Au4AgPdSn2 intermetallic (R3m) by PET-OMat-S (machine-learned potential) => elastic constant C11 122.3 GPa, elastic constant C12 94.92 GPa, elastic constant C13 79.14 GPa, elastic constant C33 122.4 GPa, elastic constant C44 4.07 GPa
PF4Cl (P4/nmm) by PET-MAD-S 1.6 (machine-learned potential) => elastic constant C11 26.25 GPa, elastic constant C12 24.31 GPa, elastic constant C13 6.82 GPa, elastic constant C33 20.79 GPa, elastic constant C44 -1.22 GPa
Ag2Pb intermetallic (Fm-3m) by PET-OMat-S (machine-learned potential) => elastic constant C11 43.55 GPa, elastic constant C12 52.92 GPa, elastic constant C44 -9.27 GPa
CaF2-type NiSi2 by GFN1-xTB (tight binding) => elastic constant C11 94.72 GPa, elastic constant C12 98.84 GPa, elastic constant C44 18.72 GPa
AgCuNiSn intermetallic (F-43m) by PET-OMat-S (machine-learned potential) => elastic constant C11 111.6 GPa, elastic constant C12 112.3 GPa, elastic constant C44 41.91 GPa
body-centered tetragonal In by PET-MAD-S 1.6 (machine-learned potential) => elastic constant C11 41.10 GPa, elastic constant C12 35.40 GPa, elastic constant C13 35.49 GPa, elastic constant C33 48.54 GPa, elastic constant C44 3.69 GPa; vs observed: C11 = 44.5 GPa (single crystal, 293 K), C12 = 39.5 GPa (single crystal, 293 K), C13 = 40.5 GPa (single crystal, 293 K), C33 = 45.2 GPa (body-centered tetragonal, single crystal, 298 K, adiabatic), C44 = 6.55 GPa (single crystal, 293 K)
BeLu2P2S (P-6m2) by PET-MAD-S 1.6+D3(BJ) (machine-learned potential) (remark: doubtful: the cell is unstable against strain in DFT) => elastic constant C11 103.1 GPa, elastic constant C12 38.48 GPa, elastic constant C13 46.73 GPa, elastic constant C33 189.6 GPa, elastic constant C44 -25.80 GPa
Cu2SnGeO6 (R3) by MACE-MPA-0 (machine-learned potential) => elastic constant C11 234.4 GPa, elastic constant C12 155.2 GPa, elastic constant C13 93.31 GPa, elastic constant C33 202.9 GPa, elastic constant C44 -6.05 GPa
ZrC (zirconium carbide) (F-43m), in the unit cell of TiC by GGA-PBEsol => elastic constant C11 309.2 GPa, elastic constant C12 322.5 GPa, elastic constant C44 17.23 GPa
bcc Ni by GGA-PBEsol (remark: doubtful: the cell is unstable against strain in DFT) => elastic constant C11 166.6 GPa, elastic constant C12 249.4 GPa, elastic constant C44 175.6 GPa
AuCo3In4 intermetallic (P3m1) by MACE-MPA-0 (machine-learned potential) => elastic constant C11 56.40 GPa, elastic constant C12 59.81 GPa, elastic constant C13 71.93 GPa, elastic constant C33 128.6 GPa, elastic constant C44 11.22 GPa
CdPbSSe (R3m) by PET-OMat-S (machine-learned potential) => elastic constant C11 44.40 GPa, elastic constant C12 32.84 GPa, elastic constant C13 31.95 GPa, elastic constant C33 54.71 GPa, elastic constant C44 -3.10 GPa
Ga2PCl (R-3m) by PET-OMat-S (machine-learned potential) => elastic constant C11 70.94 GPa, elastic constant C12 36.82 GPa, elastic constant C13 36.01 GPa, elastic constant C33 71.44 GPa, elastic constant C44 -5.31 GPa
CsCl-type CsF by GGA-PBE => elastic constant C11 84.84 GPa, elastic constant C12 7.20 GPa, elastic constant C44 -2.50 GPa
LiAuSe (lithium gold selenide) (P6_3/mmc) by GGA-PBEsol (remark: doubtful: the cell is unstable against strain in DFT) => elastic constant C11 1.48 GPa, elastic constant C12 236.4 GPa, elastic constant C13 19.38 GPa, elastic constant C33 37.94 GPa, elastic constant C44 0.72 GPa
CaZnNI (R3m) by PET-OMat-S (machine-learned potential) => elastic constant C11 111.0 GPa, elastic constant C12 55.46 GPa, elastic constant C13 17.79 GPa, elastic constant C33 84.63 GPa, elastic constant C44 -18.16 GPa
Pb2MgBr6 (lead magnesium bromide) (P-3m1) by PET-OMAD-S (machine-learned potential) => elastic constant C11 38.52 GPa, elastic constant C12 31.96 GPa, elastic constant C13 30.17 GPa, elastic constant C33 44.22 GPa, elastic constant C44 16.55 GPa
LiRuPb2 intermetallic (Fm-3m) by GGA-PBEsol => elastic constant C11 109.3 GPa, elastic constant C12 80.52 GPa, elastic constant C44 20.05 GPa, Poisson's ratio (Voigt–Reuss–Hill average) 0.408, longitudinal wave speed cL in a polycrystal 3.135 km s⁻¹, vt (polycrystal) 1.233 km s⁻¹
Ga2CO (R-3m) by MACE-MPA-0 (machine-learned potential) => elastic constant C11 283.5 GPa, elastic constant C12 145.0 GPa, elastic constant C13 109.5 GPa, elastic constant C33 330.4 GPa, elastic constant C44 -21.90 GPa
LiNa3O2 (lithium sodium oxide) (R-3m) by GGA-PBEsol => elastic constant C11 50.11 GPa, elastic constant C12 24.11 GPa, elastic constant C13 27.54 GPa, elastic constant C33 52.59 GPa, elastic constant C44 1.91 GPa
Ni2AlSe2 (nickel aluminum selenide) (I4/mmm) by SevenNet-l3i5 (machine-learned potential) => elastic constant C11 37.85 GPa, elastic constant C12 47.27 GPa, elastic constant C13 47.23 GPa, elastic constant C33 90.72 GPa, elastic constant C44 -33.29 GPa
VRuSi (vanadium ruthenium silicide) (F-43m) by PET-OMat-S (machine-learned potential) => elastic constant C11 154.2 GPa, elastic constant C12 159.0 GPa, elastic constant C44 13.72 GPa
SrSnBi2 (I4/mmm) by PET-OMAD-S (machine-learned potential) => elastic constant C11 52.97 GPa, elastic constant C12 44.59 GPa, elastic constant C13 38.24 GPa, elastic constant C33 57.05 GPa, elastic constant C44 -15.92 GPa
CoCuSbP (P3m1) by SevenNet-0 (machine-learned potential) => elastic constant C11 157.2 GPa, elastic constant C12 103.4 GPa, elastic constant C13 92.07 GPa, elastic constant C33 162.0 GPa, elastic constant C44 -44.62 GPa
Cu5Co3 intermetallic (Im-3m) by EAM (force field) => elastic constant C11 112.4 GPa, elastic constant C12 128.1 GPa, elastic constant C44 93.28 GPa
Ti3InN4 (titanium indium nitride) (Pm-3m) by GGA-PBE (remark: doubtful) => elastic constant C11 425.6 GPa
BaCu2PAs (P4mm) by PET-OMAD-S (machine-learned potential) => elastic constant C11 90.30 GPa, elastic constant C12 7.94 GPa, elastic constant C13 44.60 GPa, elastic constant C33 76.40 GPa, elastic constant C44 -24.48 GPa
SbGa4As5 (I-4) by r2SCAN meta-GGA (remark: doubtful: the cell is unstable against strain in DFT) => elastic constant C11 67.69 GPa, elastic constant C12 62.28 GPa, elastic constant C13 50.56 GPa, elastic constant C33 91.00 GPa, elastic constant C44 -12.99 GPa
rock-salt VO (Fm-3m) by GGA-PBEsol (remark: doubtful: the cell is unstable against strain in DFT) => elastic constant C11 518.7 GPa, elastic constant C12 154.2 GPa, elastic constant C44 -73.11 GPa
HgSO4 (F-43m) by SevenNet-0 (machine-learned potential) => elastic constant C11 28.09 GPa, elastic constant C12 29.65 GPa, elastic constant C44 -5.22 GPa
Zn2AgAl intermetallic (F-43m) by PET-MAD-S 1.6 (machine-learned potential) (remark: doubtful: the cell is unstable against strain in DFT) => elastic constant C11 56.77 GPa, elastic constant C12 99.07 GPa, elastic constant C44 18.60 GPa
AgCo2Sn intermetallic (F-43m) by MACE-MPA-0 (machine-learned potential) => elastic constant C11 119.9 GPa, elastic constant C12 137.2 GPa, elastic constant C44 -154.3 GPa